Calculated properties

monoclinic Zn3S2Se (space group #8) by GLLB-SC -> computed bandgap 3.04 eV
InGa2AlAs4 (space group P-4m2) by GFN1-xTB (tight binding) (remark: without LO-TO splitting) -> highest phonon wavenumber at q = 0 (without LO–TO splitting) 329 cm-1
monoclinic ZnCd3S4 (space group #8), ε = +3% along [001], all other strain components zero by Stillinger-Weber (force field) -> strain energy per atom 7.700 meV per atom, longitudinal stress in uniaxial tension (+) or compression (−) 3.489 GPa
cubic LiIn3 (space group #221) by r2SCAN meta-GGA (remark: doubtful) -> ⟨v_F⟩ 12.55 10⁵ m/s